Calculated properties

reaction MoH2(EtCp)2* → MoH(EtCp)2* + H* on Mo(110) precovered with 9.1 NH per nm², A = 1.75 nm² by RPBE//rev-vdW-DF2 (remark: the layer has a lower arrangement that the search missed; the barrier may be far too high, as the path may not begin at the reactant's lowest pose) -> transition-state energy referenced to the vapor-phase reactant 1.12 eV, ΔETS relative to the clean surface (gas-phase reference for both) 3.08 eV
CH₃CH₂OH* dissociation to CH₃CH₂O* + H* on PF₃/Ru(0001) with 2.9 PF₃ species/nm², A = 1.02 nm² by optB88-vdW//rev-vdW-DF2 (remark: the same calculation in rev-vdW-DF2 missed its lab check on clean surfaces' barriers; any barrier to entering the layer is left out) -> transition-state energy referenced to the vapor-phase reactant -0.25 eV
bond cleavage in H₂O* yielding OH* and H* on the (211) facet of Ir after preadsorption of 1.6 C5H4Et per nm², A = 1.82 nm² by optB88-vdW//rev-vdW-DF2 (remark: the same calculation in rev-vdW-DF2 missed its lab check on clean surfaces' barriers; any barrier to entering the layer is left out) -> transition-state energy referenced to the vapor-phase reactant -0.12 eV